compound  system  method  remark  transition-state energy relative to that on the clean surface, both referenced to the gas phase [eV]
H transfer to the surface (SiH$_{2}$Cl$_{2}$* → SiHCl$_{2}$* + H*) on the Si-terminated NiSi$_{2}$(111) slab with a preadsorbed Cl layer of 8.7 atoms nm⁻²  1.15 nm² of surface per periodic cell  r2SCAN+rVV10//rev-vdW-DF2  the same calculation in rev-vdW-DF2 missed its lab check on clean surfaces' barriers; the surface itself rearranges; it binds differently on the clean surface  1.56